DFT results

Within PBEsol at r2SCAN's lattice, the complex formed by an Al-for-Si substitution and a B-for-Si substitution in low quartz (silicon(IV) oxide) (C1-symmetric defect with net charge -1) is found to have an average B–O bond length over 3 bonds to the defect B of 1.460 Å.
The complex formed by a B-for-Mg substitution and a vacant O site in MgO (magnesium monoxide) (space group Fm-3m, No. 225) (defect charge +3, Cs point symmetry) was studied in RPBE at r2SCAN's lattice, where its average B–O bond length over 3 bonds to the defect B equals 1.414 Å.